Calculated properties

Formula & Case & Theory & Remark & net Bader charge of the carbon atom in the ground state [e] & Final-state partial charge on C from Bader analysis, including the charge of the core hole [e] & Number of electrons gained by the adsorbate on core-hole formation from Bader analysis, which overestimates the charge transfer & Range (max − min) of C 1s shifts over like atoms in the initial-state approximation [eV] \\
\hline
α-cristobalite SiO$_{2}$(101) with 4.9 Q³ silanols/nm² & C atom (in C3H7Cl2HfO; bonded to 3 H and C; one of 2 alike) of the adsorbed product of the step O-HfCl3* + iPrOH → O-HfCl2(OiPr)* + HCl (earlier: HfCl4 binds at O-H and loses Cl as HCl), surface coverage 0.61 nm⁻² & r2SCAN on r2SCAN+rVV10 geometries & the product may have lower forms & 0.01 & -1.09 & 0.05 & 0.07 \\